Computed values

Q: What does r2SCAN with HSE06 band edges give for a Zr_Lu center in Ba3Lu4O9 (R3) (Wyckoff position 3a at (0, 0, 0.3), chemical potentials most favourable to the defect) (remark: further charges may be stable)?
A: The formation energy at the VBM for charge state +1 is -3.68 eV.

Q: What does r²SCAN give for the N_O–V_O pair in monoclinic hafnium oxide (remark: N_O–v_O(+6) may not be converged)?
A: The pairing energy (isolated defects minus complex) for N_O^4+ + V_O^2+ → (N_O–V_O)^6+ is -0.85 eV.

Q: What does r²SCAN give for the gamma-Ni31Si12 (10-11) surface (half a layer of Ni termination above NiSi)?
A: The electron work function is 4.76 eV.

Task: estimate the r²SCAN result for the (100) surface of BaTi2O5 (barium dititanate) (C2) (O termination above Ba, from the bulk band edges).
Answer: electron affinity χ 3.64 eV

Q: What does r²SCAN give for the (112) surface of BaC4O4 (barium squarate) (I4/mcm) (O termination above CO2)?
A: The surface energy σ is 0.48 J/m^2.

Q: What does r2SCAN with HSE06 band edges give for a Fe_Zn center in CdZnSi2P4 (I-4) (in the growth limit that most favours this defect)?
A: The defect formation enthalpy with the Fermi energy at midgap is 0.77 eV.

Task: estimate the r²SCAN result for the (100) surface of ScTiN2 (P4/mmm) (ending in half a plane of ScN over TiN).
Answer: shift of the outer Sc atoms toward the vacuum, relative to the slab midplane -0.13 Å and shift of the outer N atoms toward the vacuum, relative to the slab midplane -0.22 Å

Task: estimate the r²SCAN result for the Cr6C2N (10-11) surface (P-31m) (Cr termination above Cr and C).
Answer: sphere-integrated magnetisation of the outermost chromium atoms 2.83 μB

Task: estimate the r²SCAN result for La on Zr's site next to Y on Zr's site in monoclinic ZrO2 (P21/c).
Answer: transition level (2−/0) above E_v 0.33 eV

Task: estimate the HSE result for a Zr_Ta center in B-tantalum pentoxide (C2/c).
Answer: transition level (−/+) above E_v 0.92 eV and transition level (−/+) below E_c 3.78 eV

Task: estimate the HSE result for the Al_Ti–H_i pair in anatase titanium dioxide (I41/amd).
Answer: pairing energy (isolated defects minus complex) for E_F = E_v + E_g/2 0.23 eV, pairing energy (isolated defects minus complex) for n-type limit, E_F = E_c 0.23 eV and pairing energy (isolated defects minus complex) for neutral defects 3.13 eV

Task: estimate the r2SCAN+rVV10 result for the SbTeSe3 (10-1) surface (P21/m) (2 Se termination above Sb).
Answer: directionally averaged tensile surface stress -0.3 N/m

Task: estimate the r²SCAN result for the Sc3AsP2 (10-12) surface (P-3m1) (Sc3AsP2 termination above Sc3AsP2).
Answer: directionally averaged tensile surface stress 1.8 N/m

Task: estimate the r2SCAN with HSE06 band edges result for a H_i center in Ag2BiSbSe4 (Imma) (in the growth limit that most favours this defect).
Answer: formation energy at the VBM for charge state +1 1.33 eV and formation energy at the VBM for charge state -1 2.41 eV

Q: What does r2SCAN with HSE06 band edges give for a V_Sn center in LN-type zinc metastannate?
A: The no-phonon line energy for hole trapping by the defect in charge state 0 is 1.63 eV, the reorganization energy for hole capture by the q = 0 defect is 0.67 eV, the emission maximum assuming radiative hole capture by a center of charge 0 is 0.96 eV and the photoluminescence linewidth at 300 K for recombination of a valence-band hole with the defect in charge state 0 is 0.46 eV.

Task: estimate the r2SCAN+rVV10 with HSE06 band edges result for Cd vacancy in Cd2ZnSe3 (Imm2) (in the growth that favours it most).
Answer: defect formation enthalpy with the Fermi energy at midgap 1.60 eV

Q: What does r²SCAN give for the (201) surface of Ca3V2O8 (C2/m) (ending in O over 2 O, from the bulk band edges)?
A: The VBM depth below vacuum is 7.24 eV.

Q: What does r²SCAN give for the BaRh2 (110) surface (Fd-3m) (half a layer of Rh termination above BaRh)?
A: The surface energy σ is 1.04 J/m^2.

Task: estimate the r2SCAN+U result for a random solid solution of GdVxTi1−xO3 (x = 0.25) (Pnma).
Answer: site-averaged size of the atomic-sphere spin moment on gadolinium 6.82 μB, site-averaged size of the atomic-sphere spin moment on titanium 0.48 μB and site-averaged size of the atomic-sphere spin moment on vanadium 2.04 μB

Q: What does r2SCAN with HSE06 band edges give for a F_O center in scheelite-type calcium selenate (equilibrated with the crystal's decomposition phases)?
A: The defect formation enthalpy with the Fermi energy at midgap is 1.17 eV.

Q: What does r2SCAN with HSE06 band edges give for Ba on In's site in ZnInGaO4 (R3m) (remark: further charges may be stable)?
A: The N_unpaired (q = 0) is 1 and the N_unpaired (q = -1) is 0.00.

Task: estimate the HSE result for the (110) surface of NaH (Fm-3m) (ending in NaH over NaH, from the bulk band edges).
Answer: electron affinity χ 0.23 eV

Task: estimate the r2SCAN with HSE06 band edges result for an Al_Be center in BeAl2SiN4 (I-42m).
Answer: donor level (0/+) above E_v 4.62 eV and donor level (0/+) below E_c 0.07 eV

Q: What does HSE give for the (100) surface of Rb2WO4 (C2/m) (ending in Rb over O, from the bulk band edges)?
A: The VBM depth below vacuum is 5.70 eV.

Task: estimate the HSE result for the Sc(NH3)Br3 (010) surface (P-1) (Br termination above Br, from the bulk band edges).
Answer: electron affinity χ 3.60 eV

Q: What does r2SCAN+rVV10 with HSE06 band edges give for a V_Se center in wurtzite magnesium selenide (P63mc) (in the growth limit that most favours this defect) (remark: further charges may be stable)?
A: The defect formation enthalpy with the Fermi energy at midgap is 1.30 eV.

Q: What does r²SCAN give for the orthorhombic iron tetraboride (010) surface (B termination above B and B)?
A: The electron work function is 6.06 eV.

Task: estimate the HSE result for the (0001) surface of NaNbS2 (P63/mmc) (ending in half a plane of Na over S, from the bulk band edges) (remark: The ionisation energy lies outside the usual range, so it may be wrong).
Answer: electron affinity χ 0.60 eV

Task: estimate the HSE result for the Mg_In–Si_In pair in bixbyite indium oxide (remark: the host may rearrange around Mg_In–Si_In(+2)).
Answer: net spin moment at charge +2 2 μB

Q: What does r²SCAN give for the chalcopyrite-type LiPN2 (110) surface (N termination above LiP)?
A: The surface energy σ is 2.08 J/m^2.

Task: estimate the r²SCAN result for Fe as a dilute alloying solute in D019 WCo3 (remark: it replaces Co; with a chemical potential of 0.0 eV for the replaced atom).
Answer: enthalpy of solution from the pure element 0.36 eV

Q: What does r2SCAN+rVV10 give for the Ba2OTe (101) surface (P4/nmm) (Te termination above Ba)?
A: The energy of occupied surface states above the valence band maximum is 0.58 eV and the directionally averaged tensile surface stress is 0.4 N/m.